- [WO₂(C₃H₃O₄)(OH)(H₂O)] (solvent: water), distorted octahedral, singlet, ligand bound by 2 carboxyl O, protonated at carboxyl O; ligand, in any protonation state: malonate: B3LYP-D4/C-PCM with no outer waters shortest W–O bond distance to the ligand's carboxyl O 2.017 angstrom, longest bond distance between W and a carboxyl O of the ligand 2.305 angstrom, W–O bond length for the oxo ligand 1.731 angstrom, tungsten–hydroxide bond length 1.911 angstrom, W–O distance to the aqua ligand 2.322 angstrom